Within PBEsol, a slab cut parallel to the (100) plane of FePt2Ni8 (about 12 Å thick, orientation given in the ordered crystal's axes, with cobalt in place of the outermost platinum) is found to have an average nearest-neighbor distance of 2.392 Å, a thickness between the outermost atoms of 11.07 Å and a minimum distance d_min from a substitution site to any atom in the rest of the slab of 2.288 Å.
VPd (1 1 0) in P4/mmm, #123 (7.5 Å thick film) was studied in PBEsol, where its average nearest-neighbor distance equals 2.592 Å, its height difference between the highest and lowest nuclei in the film equals 5.630 Å and its separation of the closest pair of atoms equals 2.559 Å.
dicadmium stannate (0 1 0) in C2/m, #12 (8.2 Å thick film) was studied in HSE06, where its average nearest-neighbor distance equals 2.049 Å, its height difference between the highest and lowest nuclei in the film equals 7.279 Å and its separation of the closest pair of atoms equals 1.930 Å.
The (11-20) surface of Sc2Te3 in R-3 (10.6 Å film) was studied in HSE06, where its average nearest-neighbor distance equals 2.831 Å, its height difference between the highest and lowest nuclei in the film equals 10.20 Å and its separation of the closest pair of atoms equals 2.739 Å.
The (0001) surface of YBiO3 in R-3 (9.8 Å film) was studied in HSE06, where its average nearest-neighbor distance equals 2.202 Å, its height difference between the highest and lowest nuclei in the film equals 7.524 Å and its separation of the closest pair of atoms equals 2.121 Å.
YAsTe (0 0 1) in Pnma, #62 (4.0 Å thick film) was studied in PBEsol, where its average nearest-neighbor distance equals 2.818 Å, its height difference between the highest and lowest nuclei in the film equals 3.627 Å and its separation of the closest pair of atoms equals 2.553 Å.
Within r2SCAN, tantalum monoarsenide (10-10) in P63/mmc, #194 (11.6 Å thick film) is found to have an average nearest-neighbor distance of 2.566 Å, a height difference between the highest and lowest nuclei in the film of 10.94 Å and a separation of the closest pair of atoms of 2.488 Å.
A (100) film of V3Ga2 (about 10 Å thick, with In for the outermost Ga) was studied in PBEsol, where its average nearest-neighbor distance equals 2.489 Å, its thickness between the outermost atoms equals 9.553 Å and its minimum distance d_min from a substitution site to any atom in the rest of the slab equals 2.724 Å.
Within PBEsol, a slab cut parallel to the (10-10) plane of Na3Ba3As2Bi (about 7 Å thick, orientation given in the ordered crystal's axes, with calcium in place of the outermost barium) is found to have an average nearest-neighbor distance of 2.987 Å, a thickness between the outermost atoms of 5.258 Å and a minimum distance d_min from a substitution site to any atom in the rest of the slab of 2.860 Å.
The (001) surface of Ti2NbGe6 in C222 (6.7 Å film) was studied in r2SCAN, where its average nearest-neighbor distance equals 2.663 Å, its height difference between the highest and lowest nuclei in the film equals 4.738 Å and its separation of the closest pair of atoms equals 2.594 Å.
A slab cut parallel to the (10-11) plane of PtAg2 (≈11-Å-thick layer, film plane {511} in the underlying cubic frame, outermost Ag exchanged for Au) was studied in PBEsol, where its average nearest-neighbor distance equals 2.737 Å, its thickness between the outermost atoms equals 10.71 Å and its minimum distance d_min from a substitution site to any atom in the rest of the slab equals 2.774 Å.
Within r2SCAN, Ca2Mg5Y (1 0 0) in I4/mmm, #139 (13.3 Å thick film) is found to have an average nearest-neighbor distance of 3.201 Å, a height difference between the highest and lowest nuclei in the film of 11.05 Å and a separation of the closest pair of atoms of 3.009 Å.